[r²SCAN+rVV10//rev-vdW-DF2] HCOOH* + O* → HCOO* + OH* on Ru(0001) (11.8 O/nm² precoverage), 1.02 nm² cell (remark: not checked against measurements): reaction energy (each species adsorbed separately) = -0.19 eV
[RPBE//rev-vdW-DF2] BH3* + Cl* -> BH2* + HCl* on Mo (110) (remark: not checked against measurements): reaction energy (each species adsorbed separately) = 2.07 eV
[r²SCAN+rVV10] amorphous SiO2 with 4.1 OH per nm², reaction [C5H13O2Si]* + Ru(PhEt)(Et-chd) → [C5H13O2Si]Ru(PhEt)* + Et-chd (Ru(PhEt)(Et-chd) = (1-ethyl-1,4-cyclohexadiene)(ethylbenzene)ruthenium) at a full inhibitor layer of trimethoxy(propyl)silane (bound by Si(nPr)(OMe)3 + H* → SiC5H13O2* + CH4O; 2.8 per nm²), less one molecule per cell,, 1.45 nm² cell (remark: not checked against measurements; one patch of a glass that a learned potential made; the separated products may be too high; the slab has a lower form): reaction energy (from the separated reactants to the separated products) = 2.34 eV
[HSE06-D3(BJ)//r²SCAN+rVV10] Si(001)-(2×1):H at an in-plane strain of −3.0%, reaction H* + H* → H2(g) (recombinative desorption; both atoms leave one Si atom) with both atoms from the first of two neighbouring top atoms that aren't dimerised (SiH-H and SiH-H), 2.22 nm² cell (remark: not checked against measurements): reaction energy (to the separated products) = 1.64 eV, reaction energy (to the adsorbed products, before desorption) = 1.58 eV, desorption energy of the gaseous product = 0.07 eV